Simulation summary

Compound	System	Functional	Remark	Rigid-band blue shift of the absorption edge of the undoped host at the same electron density [eV]	Drude effective mass of the dopant-free host with as many conduction electrons, modelled with rigid bands [mₑ]	Unscreened ħω_p (undoped host, rigid bands, same electron concentration) [eV]
β-Ga2O3 (C2/m) with Zr on 8.33% of the Ga sites (3.2×10²¹ cm⁻³)	periodic array of neutral dopants, site beside 6 O, at the undoped r2SCAN lattice, no spin-orbit coupling	HSE06 on r2SCAN geometries	this method missed its lab check	1.958	0.564	2.78
C2/m β-Ga2O3 with 4.17% W-for-Ga substitution (1.6×10²¹ dopants per cm³)	neutral impurity under periodic boundary conditions, site surrounded by 6 O, site-symmetry group m (Cs), cell held at the undoped r2SCAN lattice, without spin-orbit coupling	LAK on r2SCAN geometries	the same calculation in HSE06 missed its lab check; dopant states pin the Fermi level, so the carrier count is an estimate	0.241	0.303	0.601